DFT results

Compound; Symmetry; System; Method; Ionization potential [eV]
MgCd3STe3(11-20) slab; R3m, #160; 6.7 Å thick film; HSE06; 6.01